TaSe2Br2 in C2/m by a calculation of effective masses (r2SCAN on HSE06+D3's structure, without spin-orbit coupling) => hole mass in the lightest direction 0.68 mₑ, hole mass in the heaviest direction 4.50 mₑ, holes' distance to the next band at their edge 1.29 eV, electrons' least distance to the next band, among the states near their edge 1.28 eV, holes' least distance to the next band, among the states near their edge 1.06 eV
La1 Ni1 P1 in #194 by r²SCAN => energy of formation -1.26 eV/atom
As1 Ca1 F1 Zn1 in #129 by r2SCAN+rVV10 => density 4.85 g/cm³, energy above competing phases 22 meV/atom, cohesive energy 4.05 eV/atom
Mg2 P2 Se6 in #148 by r²SCAN => mean electron mass 0.64 m_e